{"formula": "Eu4OCl6", "sg": "P63mc", "xc": "r2SCAN+rVV10", "5d-projected electron count per Eu site in the occupied bands": 0.9, "centre of gravity of the occupied Eu 5d states with respect to the top of the valence band [eV]": -5.94, "4f-projected electron count per Eu site in the occupied bands": 7.0, "centre of gravity of the occupied Eu 4f states with respect to the top of the valence band [eV]": -0.22, "2p-projected electron count per O site in the occupied bands": 4.8, "centre of gravity of the occupied O 2p states with respect to the top of the valence band [eV]": -4.51}